| crystal | space group | system | functional | remark | result | measured |
|---|---|---|---|---|---|---|
| CuVO7Se2 | P2_1/c | - | r2SCAN+U | - | largest site-resolved magnetic moment 0.71 μ_B; net magnetization 0.00 T; energy of the lowest non-ferromagnetic order relative to the ferromagnetic state -15 meV per magnetic atom | - |
| AlSmO3 perovskite(121) surface | - | - | r2SCAN meta-GGA | 4f levels left out | VBM depth below vacuum 6.68 eV | - |
| YGe3 | Cmcm | - | r2SCAN meta-GGA | - | ΔE_f -0.48 eV atom⁻¹ | - |
| SnCoNb half-Heusler | - | - | Meep, on r2SCAN with the gap of HSE06 | - | extinction ratio of the wire grid at 248 nm 30.7 dB; 248 nm transmittance as a wire-grid polarizer 48 % | - |
| CaCu2In | Fm-3m | - | r2SCAN meta-GGA | - | photon-energy span of the hyperbolic band 0.00 eV; C* (CIE L*C*h) 14; CIE L* 89.1; a* value -3; b* 14; minimum ħω_p over polarizations 6.46 eV | - |
| Y2CS | R-3m | - | HSE06 hybrid DFT | - | ΔE_f -1.46 eV atom⁻¹ | - |
| InAlO3 (indium aluminum oxide) | P6_3/mmc | - | PBEsol, with HSE06's band energies | - | momentum relaxation time τ_m for holes 10 fs; c-axis hole mobility (tetragonal, trigonal or hexagonal crystal) 15 cm2/V·s; hole mobility along the highest-mobility axis (full matrix elements) 15 cm2/V·s; magnitude of the thermoelectric power α for hole doping of 10¹⁸ cm⁻³ within that model 660 uV/K; m*_DOS,h (HSE06 bands) 5.84 m₀; μ_n in the basal plane of a hexagonal, trigonal or tetragonal structure 330 cm2/V·s | - |
| Sc3PS2 | Immm | - | r2SCAN meta-GGA | - | ΔE_f -2.02 eV atom⁻¹ | - |
| Y2ZrO5 (yttrium zirconium oxide) | Cmcm | temperature: 300 | Boltzmann equation in the hybrid HSE06 | - | HSE06-BTE ⟨κ_l⟩ at 300 K 11.82 W/m·K; κ_L along the lowest-κ direction at 300 K (HSE06, BTE) 9.20 W/m·K; ratio of maximum to minimum directional lattice thermal conductivity at 300 K from the Boltzmann transport equation with HSE06 1.54; mode-averaged relative phonon linewidth ⟨Γ/ω⟩ (HSE06 + BTE, 300 K) 1.75 %; relative coherence contribution to the lattice thermal conductivity at 300 K (BTE, HSE06) 3.81 % | - |
| MgZr5Ru6 intermetallic | Immm | (100) slab | r2SCAN meta-GGA | - | E_vac − E_F 4.16 eV | - |
| Zr4SiN2 | Cmcm | - | r2SCAN meta-GGA | - | electron-phonon resistivity at 300 K along the direction of highest conductivity 45.02 μΩ cm | - |
| MgCd2S3 (magnesium cadmium sulfide) | Imm2 | - | r2SCAN+rVV10 | - | computed minimum direct energy gap 2.22 eV | - |
| cubic perovskite CaCsF3 | - | - | r2SCAN meta-GGA | - | maximum directional lattice thermal conductivity at 300 K from the Boltzmann transport equation with r2SCAN 2.90 W/m·K | - |
| Ca2N (calcium nitride) | R-3m | - | rev-vdW-DF2 | - | density 2.24 g/cm3; E_hull (compound itself excluded from the hull) -74 meV atom⁻¹; electronic density of states at the Fermi level N(E_F) 0.31 per eV per atom | - |
| NdCu3Ni4O12 | Im-3 | - | r2SCAN meta-GGA | 4f moments left out | largest site-resolved magnetic moment 0.92 μ_B; net magnetization 0.25 T; magnitude of the spin polarisation of the Fermi-level density of states 100 %; energy of the lowest non-ferromagnetic order relative to the ferromagnetic state 19 meV per magnetic atom | - |
| anti-CdI2-type Ta2C | - | - | r2SCAN, for the best-conducting or the mean polarisation | above a zero of ε1 at 0.58 eV that is too damped to count | energy of the lowest-lying plasmon mode for the most conducting or the mean polarization 22.66 eV | - |
| LuBi3O6 | R-3 | - | r2SCAN meta-GGA | - | modulus of rigidity 33 GPa; Young's modulus 84 GPa | - |
| KCaV2F9 | C2221 | - | r2SCAN+U | - | volume per atom 13.8 Å³/atom | - |
| B4 MgSe | - | - | HSE06 hybrid DFT | - | computed energy gap 3.68 eV | MgSe (zinc blende, F-43m): band gap = 4.05 eV (300 K) |
| Sn4S5 (tin sulfide) | I4/m | (001) slab | r2SCAN+rVV10 | - | surface formation energy 0.34 J m⁻² | - |
| BiAuSe | Pca21 | - | r2SCAN+D4 | - | density 9.85 g/cm3; E_hull (compound itself excluded from the hull) 103 meV atom⁻¹ | - |
| Ag2CrO2 (silver chromium oxide) | P-3m1 | temperature: 300, mass of: Ag, mass: 27.0 | Boltzmann equation in r2SCAN+U, with Ag's mass set to 27 | without scattering by electrons or spins; metallic, and in good metals electrons carry most of the heat; the lattice part leaves out scattering by electrons, so may be too high | r2SCAN+U phonon thermal conductivity in the b direction at 300 K from the Boltzmann transport equation with one element's atomic mass changed 18.16 W/m·K; lattice thermal conductivity along the c axis at 300 K (BTE, r2SCAN+U, one element's mass altered) 5.22 W/m·K | - |
| Ba3Ti3O8 (barium titanium oxide) | C2/m | - | r2SCAN meta-GGA | - | density 5.80 g/cm3; E_hull (compound itself excluded from the hull) 29 meV atom⁻¹; cohesion energy 6.30 eV atom⁻¹; electronic density of states at the Fermi level N(E_F) 0.19 per eV per atom | - |
| Cs3MoF6 (cesium molybdenum fluoride) | Fm-3m | - | HSE06 with independent particles, at long wavelengths | - | long-wavelength birefringence in the independent-particle approximation with HSE06 bands 0.000; independent-particle refractive index n(λ → ∞) from the HSE06 band structure 1.51 | - |